Formula & Case & Method & Remark & Fermi-referenced Rh 3d5/2 XPS binding energy calibrated to a single measured peak [eV] & ΔBE(Rh 3d5/2) vs. the substrate peak [eV] \\
\hline
pristine rhodium (111) substrate & surface Rh atom (bonded to 9 Rh, and to O of the adsorbate; 0.1 Å above the adsorbate-free surface's top heavy atom) beside intact adsorbed AlMe2(OiPr), 1.01 nm⁻² coverage & RPBE ΔSCF on r2SCAN+rVV10 geometries & its lab check passed, but had no case like this; partly dissociated, with a bond stretched by over 18%; at best metastable, as a reacted form is lower & 307.14 & -0.08 \\